formula; symmetry; case; method; remark; result; measured
hexagonal potassium chromium sulfide KCr3S3; P6_3/m, No. 176; -; DFT (r2SCAN); -; heat of formation -0.98 eV/atom; -
tetragonal platinum aluminum iodide Pt5AlI2; I4/mmm, No. 139; -; r2SCAN+D4; -; net spin moment 0.00 μB/atom; -
rhombohedral CaLa2Si2S2; R-3m, No. 166; -; phonons alone in r2SCAN, at 300 K; -; "electron λ_mfp (300 K, r2SCAN, any SOC correction applied) 8.9 nm; ρph(300 K) from r2SCAN with any SOC correction 36.82 μΩ-cm"; -
MgBeSe2; I-42d; -; hybrid DFT (HSE06); -; calculated smallest direct gap 3.62 eV; -
monoclinic magnesium mercury telluride Mg2HgTe3; Cc, No. 9; -; r2SCAN+rVV10 with independent particles and HSE06's gap, where absorption reaches 1 per μm; -; threshold energy hν for an absorption coefficient of 1 per micron 2.11 eV; -
BiRe4S8Br2; P-1; (001) surface; r2SCAN+rVV10; -; specific surface energy 0.17 J/m²; -
zincblende MgTe; -; temperature: 600, bands: hse06, carriers: electrons, doping: 19; phonons at Γ and the response to a field (r2SCAN); -; "static dielectric constant used in AMSET 7.3; effective polar optical phonon energy ħω_po 36 meV"; -
orthorhombic scandium zinc boride Sc2ZnB6; Pmma, No. 51; spin-orbit: if heavy; DFT (r2SCAN); -; r2SCAN square-wire resistivity ρ (w = 8 nm, T = 300 K, any SOC correction included) 17.5 μΩ-cm; -
rhombohedral yttrium nickel zirconium oxide Y4Ni3ZrO14; R-3m, No. 166; -; r2SCAN+U; -; volume 11.3 A^3/atom; -
A15 Mo3Ge; -; -; DFT (r2SCAN); -; "ρ 9.96 g/cc; formation energy with respect to competing phases -86 meV per atom; cohesive energy of the solid 5.34 eV/atom; total DOS at the Fermi energy 0.46 per eV per atom"; density 9.7 g/cm³ (cubic)
tetragonal copper beryllium aluminum sulfide CuBe2AlS4; I-4, No. 82; -; DFT (r2SCAN); -; "ρ 3.02 g/cc; formation energy with respect to competing phases 17 meV per atom; cohesive energy of the solid 4.44 eV/atom"; -
tetragonal magnesium aluminum silicide Mg2Al3Si5; P4/mmm, No. 123; -; DFT (r2SCAN); -; "ρ 2.85 g/cc; formation energy with respect to competing phases 324 meV per atom; cohesive energy of the solid 3.49 eV/atom; total DOS at the Fermi energy 0.39 per eV per atom"; -
Na2ThBr6; Pnnm; -; r2SCAN+rVV10; -; bulk modulus B 14 GPa; -
hexagonal vanadium molybdenum nitride V2MoN3; P-62m, No. 189; -; DFT (r2SCAN); -; "ρ 7.36 g/cc; formation energy with respect to competing phases 22 meV per atom; cohesive energy of the solid 5.96 eV/atom; total DOS at the Fermi energy 0.41 per eV per atom"; -
rhombohedral strontium hafnium oxide SrHfO3; R-3c, No. 167; -; DFT (r2SCAN); without LO-TO splitting; highest-frequency Γ mode without LO–TO splitting 825 cm-1; -
Cd2In6Sn2AsP9; P1; (205) surface; r2SCAN+rVV10; -; specific surface energy 0.85 J/m²; -